Computed values

4H-silicon carbide, (Sc_Si + As_Si) complex, 4H polytype, charge +1, spin 1/2, on the hexagonal site of Si and the quasi-cubic site of Si, about Cs symmetry, nucleus: C with 3 Si at 1.86 to 1.88 Å and 1 Sc at 2.16 Å, with the most spin; DFT-HSE06; principal ¹³C hyperfine value (smallest in size): 8.28 MHz; principal ¹³C hyperfine value (middle in size): 8.35 MHz; principal ¹³C hyperfine value (largest in size): 172 MHz; core-polarization part of the isotropic ¹³C hyperfine coupling: -62.9 MHz
diamond (carbon), Li_C center, charge +1, spin 1, about C3v symmetry, nucleus: C with 4 C at 1.47 to 1.55 Å, 1.47 Å from the atom with the most spin, mean of 6 alike; DFT-HSE06 (remark: may be spin-contaminated); principal ¹³C hyperfine value (smallest in size): -6.55 MHz; principal ¹³C hyperfine value (middle in size): -9.68 MHz; principal ¹³C hyperfine value (largest in size): -10.9 MHz; core-polarization part of the isotropic ¹³C hyperfine coupling: 0.20 MHz